Computed values

Crystal & Space group & System & Method & Remark & Result \\
\hline
4H-SiC & P6₃mc & substitutional B impurity at the Si site complexed with antisite C on the Si sublattice, 4H polytype, charge 0, spin 1/2, on the quasi-cubic site of Si and the quasi-cubic site of Si, about C1 symmetry, nucleus: Si with 4 C at 1.86 to 1.92 Å, 1.92 Å from the atom with the most spin & hybrid DFT (HSE06) & - & net spin on the atom (in its Voronoi cell) 0.012 electrons; net s spin on the atom (in its PAW sphere) -0.003 electrons; net p spin on the atom (in its PAW sphere) -0.008 electrons; net d spin on the atom (in its PAW sphere) 0.011 electrons \\
monoclinic HfO₂ & - & substitutional Ca impurity at the Hf site complexed with a substitutional S impurity at the O site, charge +1, spin 1/2, on the O site with 3 Hf at a mean 2.08 Å, about C1 symmetry, nucleus: S with 1 O at 1.64 Å, 2 Hf at 2.50 to 2.60 Å and 1 Ca at 2.68 Å, part of the defect and with the most spin & PBEsol on HSE06 geometries & this charge is never the stable one & net spin on the atom (in its Voronoi cell) 0.437 electrons \\
diamond cubic Si & Fd-3m & Ag on Si's site next to interstitial H, charge 0, spin 1, about C3v symmetry, nucleus: Si with 4 Si at 2.34 to 2.36 Å, 5.81 Å from the atom with the most spin, mean of 3 alike & hybrid DFT (HSE06) & not fully relaxed & net spin on the atom (in its Voronoi cell) 0.011 electrons; net s spin on the atom (in its PAW sphere) 0.001 electrons; net p spin on the atom (in its PAW sphere) 0.004 electrons \\
beta-Si₃N₄ & P6₃/m & substitutional Tc impurity at the Si site, charge +1, spin 1, about Cs symmetry, nucleus: Si with 4 N at 1.72 to 1.76 Å, 3.23 Å from the atom with the most spin, mean of 2 alike & hybrid DFT (HSE06) & - & net spin on the atom (in its Voronoi cell) 0.011 electrons; net s spin on the atom (in its PAW sphere) 0.002 electrons; net p spin on the atom (in its PAW sphere) 0.005 electrons; net d spin on the atom (in its PAW sphere) 0.003 electrons \\